DFT results

CsNpSn2Br8 (P-1) by r2SCAN+rVV10 shifted to the HSE06 gap -> RI at 589 nm (vibration direction 37° from b) 1.98, refractive index at 4° from [001] at a wavelength of 589 nm 2.05, refractive index at 589 nm in a direction 37° from the a axis 2.13
3R-molybdenum sulfide selenide (R3m) by r2SCAN+rVV10 shifted to the HSE06 gap -> refractive index at 589 nm (E ⊥ c) 4.97, n<sub>c</sub>(589 nm) 3.33
CrNb<sub>2</sub>O<sub>6</sub> (C2/m) by r2SCAN+U shifted to the HSE06 gap -> refractive index at 15° from [001] at a wavelength of 589 nm 2.20, b-axis refractive index at 589 nm 2.36, refractive index at 589 nm in a direction 40° from the a axis 2.88
La<sub>2</sub>Si<sub>4</sub>CN<sub>6</sub> (Pnma) by r2SCAN shifted to the HSE06 gap -> n (E ∥ a, λ = 589 nm) 2.37, b-axis refractive index at 589 nm 2.38, n<sub>c</sub>(589 nm) 2.43